Computed values

According to r²SCAN, the (22-1) face of CoLi4O6Te (No. 5) (remark: may be polar) has a surface energy per unit area of 1.0 J m-2.

At the r²SCAN level, the (20-21) face of ε-NNb shows a surface energy per unit area of 1.6 J m-2.

At the r2SCAN+rVV10 level, the (001) face of As2Ga2Te5 (No. 12) shows a surface energy per unit area of 0.1 J m-2.

According to r²SCAN, the (111) surface of Gd2AsO5 (P4/n) has a surface energy per unit area of 0.9 J m-2.

According to r²SCAN, the (221) face of Ge2Zr3 (No. 127) has a surface energy per unit area of 1.9 J m-2.

According to r²SCAN, the (010) face of fergusonite LaNbO4 has a surface energy per unit area of 0.7 J m-2.

At the r²SCAN level, the (100) face of BNa2Pd6 (No. 225) shows a surface energy per unit area of 1.3 J m-2.

At the r²SCAN level, the (01-18) face of LaMg2Ni9 (No. 166) shows a surface energy per unit area of 1.8 J m-2.

At the r²SCAN level, the (101) face of In5S6Tl (No. 11) shows a surface energy per unit area of 0.3 J m-2.

According to r²SCAN, the (112) surface of LaFeGe3 (I4mm) has a surface energy per unit area of 1.0 J m-2.

At the r2SCAN+rVV10 level, the (210) face of Ag2In2Se3Te (No. 5) shows a surface energy per unit area of 0.5 J m-2.

At the r²SCAN level, the (110) face of AlCu2GaS2Te2 (No. 5) shows a surface energy per unit area of 0.4 J m-2.

According to r²SCAN, the (10-12) face of BFe4Gd (No. 191) has a surface energy per unit area of 2.3 J m-2.

According to r²SCAN, the (110) face of ErNaO6Ti2 (No. 31) has a surface energy per unit area of 1.3 J m-2.

At the r²SCAN level, the (311) surface of AgMn4Se8 (F-43m) shows a surface energy per unit area of 0.4 J m-2.

According to r²SCAN, the (100) face of scheelite-type F4LiLu has a surface energy per unit area of 0.7 J m-2.

At the r²SCAN level, the (021) face of Rh3Te2 (No. 63) shows a surface energy per unit area of 0.9 J m-2.

At the r²SCAN level, the (210) face of As3Be2PSn2 (No. 5) shows a surface energy per unit area of 0.9 J m-2.

At the r²SCAN level, the (21-31) face of Ac6O12Os (No. 148) shows a surface energy per unit area of 0.7 J m-2.

At the r²SCAN level, the (12-1) face of Ga4LaO12Pr3 (No. 6) shows a surface energy per unit area of 1.3 J m-2.

At the r²SCAN level, the (103) face of Nb3Ti5 (No. 123) shows a surface energy per unit area of 2.0 J m-2.

According to r²SCAN, the (211) face of Ba6NiSr2 (No. 225) (remark: perhaps lowered by a distortion) has a surface energy per unit area of 0.3 J m-2.

At the r²SCAN level, the (001) face of Cd3Mg2S4Te (No. 119) shows a surface energy per unit area of 0.5 J m-2.

According to r²SCAN, the (113) face of Si4Y2Zr3 (No. 92) has a surface energy per unit area of 1.8 J m-2.

At the r²SCAN level, the (211) face of InNY3 (No. 221) shows a surface energy per unit area of 1.4 J m-2.

At the r²SCAN level, the (110) face of HPS2 (No. 33) shows a surface energy per unit area of 0.1 J m-2.

According to r²SCAN, the (111) surface of Cs3P7 (P41) (remark: perhaps lowered by a distortion) has a surface energy per unit area of 0.2 J m-2.

According to r2SCAN+rVV10, the (100) face of AsSbTe3 (No. 12) has a surface energy per unit area of 0.2 J m-2.

According to r²SCAN, the (120) face of wurtz-stannite CdCu2Se4Si has a surface energy per unit area of 0.2 J m-2.

At the PBEsol level, the (10-1) face of Cu2Te3Zr (No. 12) shows a surface energy per unit area of 0.3 J m-2.

According to r2SCAN+rVV10, the (20-21) face of Au5Ba (No. 191) (different surface termination) has a surface energy per unit area of 1.0 J m-2.

According to r²SCAN, the (120) face of Te4Zr5 (No. 87) has a surface energy per unit area of 0.6 J m-2.